Simulation summary

According to HSE06, the Vac_B–S_N pair in c-boron nitride (charge +1, spin 1/2, about Cs symmetry, nucleus: B with 4 N at 1.54 to 1.56 Å, 1.54 Å from the atom with the most spin, mean of 2 alike) (remark: may be spin-contaminated) has a ¹¹B quadrupolar coupling constant CQ of -0.19 MHz, a spin density integrated over the atom's Voronoi cell of -0.006 electrons, a s contribution to the site's PAW-sphere spin magnetisation of -0.004 electrons and a PAW-sphere p spin population of the atom of -0.010 electrons.